DFT results

At the r2SCAN molecular dynamics level, a recoiling Si atom in SiC (P63mc) (4H polytype, on one of the polytype's inequivalent sites, bonded to 4 C, 192-atom cell at 0 K, kicked about 3° off [11-20], 37° from pointing at a bonded neighbour, on a line that passes 0.2 Å from the Si atom 3.1 Å ahead) (remark: not checked against measurements; from the kinematics of one head-on collision with a free atom) shows a minimum hydrogen ion kinetic energy to reach the recoil threshold for any stable defect of 402 eV, a minimum helium ion kinetic energy to reach the recoil threshold for any stable defect of 123 eV, a minimum boron ion kinetic energy to reach the recoil threshold for any stable defect of 67.0 eV, a minimum fluorine ion kinetic energy to reach the recoil threshold for any stable defect of 55.9 eV, a minimum argon ion kinetic energy to reach the recoil threshold for any stable defect of 55.5 eV and a minimum arsenic ion kinetic energy to reach the recoil threshold for any stable defect of 67.8 eV.

According to r2SCAN molecular dynamics, a lattice P atom given an initial recoil energy in InP (F-43m) (coordination 4 In, 144-atom box, 0 K, recoil angle ≈3° to [-1-1-1] and 3° to a PKA-to-neighbor bond vector, impact parameter b = 0.1 Å for In 2.5 Å ahead) (remark: not checked against measurements; may be off, as a trajectory didn't conserve energy well; from the kinematics of one head-on collision with a free atom) has a minimum hydrogen ion kinetic energy to reach the recoil threshold for any stable defect of 134 eV, a minimum helium ion kinetic energy to reach the recoil threshold for any stable defect of 40.5 eV, a minimum boron ion kinetic energy to reach the recoil threshold for any stable defect of 21.4 eV, a minimum fluorine ion kinetic energy to reach the recoil threshold for any stable defect of 17.4 eV, a minimum argon ion kinetic energy to reach the recoil threshold for any stable defect of 16.7 eV and a minimum arsenic ion kinetic energy to reach the recoil threshold for any stable defect of 19.8 eV.